HSE06 predicts that Nb₂O₁₉P₃TaTi₂ (#1) has a calculated E_g^dir of 3.68 eV.